Calculated properties

## monoclinic HfO2 (P2_1/c, #14), W_Hf center, charge +1, spin 1/2, about C1 symmetry, nucleus: O with 1 W at 2.08 Å and 3 Hf at 2.19 to 2.31 Å, 2.08 Å from the atom with the most spin, mean of 2 alike
r²SCAN on HSE06 geometries results
quadrupole coupling eQVzz/h of ¹⁷O: -2.60 MHz
net spin on the atom (in its Voronoi cell): 0.038 electrons

## rutile TiO2, V_O–V_Ti pair, charge -1, spin 1/2, about C1 symmetry, nucleus: O with 3 Ti at 1.89 to 2.07 Å, 2.84 Å from the atom with the most spin
r²SCAN on HSE06 geometries results
remark: this charge is never the stable one
quadrupole coupling eQVzz/h of ¹⁷O: 1.45 MHz
net spin on the atom (in its Voronoi cell): 0.024 electrons

## c-In2O3, Zn_In–V_In pair, charge -1, spin 1/2, on the In site with 6 O at a mean 2.18 Å and the In site with 6 O at a mean 2.19 Å, about C1 symmetry, nucleus: O with 1 Zn at 2.13 Å and 3 In at 2.17 to 2.20 Å, 2.88 Å from the atom with the most spin
PBEsol on HSE06 geometries results
remark: the sign means little, as η is near 1
quadrupole coupling eQVzz/h of ¹⁷O: 0.80 MHz

## zircon-type HfSiO4, V_Hf–V_O pair, charge -3, spin 1/2, about Cs symmetry, nucleus: O with 1 Si at 1.63 Å and 2 Hf at 2.12 to 2.29 Å, 3.31 Å from the atom with the most spin, mean of 2 alike
DD-PBE0 on HSE06 geometries results
remark: the sign means little, as η is near 1
quadrupole coupling eQVzz/h of ¹⁷O: 3.02 MHz

## antiferrodistortive SrTiO3, V_O–V_Sr pair, charge +1, spin 1/2, on the O site with 4 Sr and 2 Ti at a mean 2.49 Å, about C1 symmetry, nucleus: O with 2 Ti at 1.93 to 2.30 Å and 3 Sr at 2.58 to 2.94 Å, with the most spin, mean of 2 alike
r²SCAN on HSE06 geometries results
remark: this charge is never the stable one; some of the distortion may be the host's own
quadrupole coupling eQVzz/h of ¹⁷O: -6.58 MHz
net spin on the atom (in its Voronoi cell): 0.443 electrons

## α-Al2O3, C_i center, charge +3, spin 1/2, about C1 symmetry, nucleus: O with 4 Al at 1.86 to 1.98 Å, 2.44 Å from the atom with the most spin
r²SCAN on HSE06 geometries results
remark: a lower, rearranged state exists
quadrupole coupling eQVzz/h of ¹⁷O: 2.55 MHz
net spin on the atom (in its Voronoi cell): 0.039 electrons

## alpha-quartz SiO2 (P3221), P on O's site, charge +1, spin 1, about C1 symmetry, nucleus: O with 2 Si at 1.60 to 1.63 Å, 3.02 Å from the atom with the most spin
r²SCAN on HSE06 geometries results
remark: the ground state is unsure
quadrupole coupling eQVzz/h of ¹⁷O: -4.62 MHz
net spin on the atom (in its Voronoi cell): 0.043 electrons

## monoclinic ZrO2 (P2_1/c, #14), V_O–V_O pair, charge -1, spin 1/2, on the O site with 4 Zr at a mean 2.21 Å and the O site with 4 Zr at a mean 2.21 Å, about Ci symmetry, nucleus: O with 3 Zr at 2.06 to 2.12 Å, 2.06 Å from the atom with the most spin, mean of 2 alike
HSE06 results
remark: the sign means little, as η is near 1
quadrupole coupling eQVzz/h of ¹⁷O: -0.57 MHz
field-gradient asymmetry η: 0.93

## HfZrO4 (Pc, #7), Ge_Hf center, polar orthorhombic phase, Hf and Zr in alternate (001) planes, charge -1, spin 1/2, about C1 symmetry, nucleus: O with 1 Ge at 1.93 Å, 1 Hf at 2.07 Å and 1 Zr at 2.19 Å, 1.93 Å from the atom with the most spin
r²SCAN on HSE06 geometries results
remark: this charge is never the stable one
quadrupole coupling eQVzz/h of ¹⁷O: -3.70 MHz
net spin on the atom (in its Voronoi cell): 0.073 electrons

## bixbyite Y2O3, V_O center, charge -1, spin 1/2, about C1 symmetry, nucleus: O with 4 Y at 2.21 to 2.33 Å, 2.33 Å from the atom with the most spin
r²SCAN on HSE06 geometries results
quadrupole coupling eQVzz/h of ¹⁷O: -1.06 MHz
net spin on the atom (in its Voronoi cell): 0.055 electrons

## zincite (ZnO), Se_O center, charge +1, spin 1/2, about C1 symmetry, nucleus: O with 4 Zn at 1.92 to 2.00 Å, 3.28 Å from the atom with the most spin
DD-PBE0 on HSE06 geometries results
quadrupole coupling eQVzz/h of ¹⁷O: -1.18 MHz
net spin on the atom (in its Voronoi cell): 0.038 electrons

## InGaZnO4 (P2/m, #10), Se_O center, Ga and Zn ordered in rows, charge +1, spin 1/2, on the O site with 2 Ga and 2 Zn at a mean 2.03 Å, about Cs symmetry, nucleus: O with 1 Zn at 1.94 Å and 3 In at 2.17 to 2.18 Å, 2.96 Å from the atom with the most spin
r²SCAN on HSE06 geometries results
remark: this charge is never the stable one
quadrupole coupling eQVzz/h of ¹⁷O: -1.20 MHz
net spin on the atom (in its Voronoi cell): 0.078 electrons

## β-Ga2O3, Co_Ga center, charge +1, spin 1/2, on the Ga site with 6 O at a mean 2.00 Å, about Cs symmetry, nucleus: O with 1 Co at 1.87 Å and 2 Ga at 1.87 to 1.99 Å, 1.87 Å from the atom with the most spin, mean of 2 alike
r²SCAN on HSE06 geometries results
remark: the sign means little, as η is near 1
quadrupole coupling eQVzz/h of ¹⁷O: 6.18 MHz

## hexagonal La2O3 (P-3m1), interstitial H, charge 0, spin 1/2, about D3d symmetry, nucleus: O with 4 La at 2.35 to 2.44 Å and 1 H at 2.47 Å, 2.47 Å from the atom with the most spin, mean of 6 alike
r²SCAN on HSE06 geometries results
remark: this charge is never the stable one
quadrupole coupling eQVzz/h of ¹⁷O: -0.42 MHz
net spin on the atom (in its Voronoi cell): 0.057 electrons

## MgO (Fm-3m, #225), C_O center, charge +2, spin 1, about C2v symmetry, nucleus: O with 6 Mg at 1.92 to 2.16 Å, 3.11 Å from the atom with the most spin, mean of 2 alike
r²SCAN on HSE06 geometries results
remark: this charge is never the stable one
quadrupole coupling eQVzz/h of ¹⁷O: -0.58 MHz
net spin on the atom (in its Voronoi cell): 0.022 electrons

## rutile SnO2, N_O center, charge +3, spin 1, about C1 symmetry, nucleus: O with 3 Sn at 2.05 to 2.09 Å, 2.55 Å from the atom with the most spin
r²SCAN on HSE06 geometries results
remark: this charge is never the stable one
quadrupole coupling eQVzz/h of ¹⁷O: 6.10 MHz
net spin on the atom (in its Voronoi cell): 0.061 electrons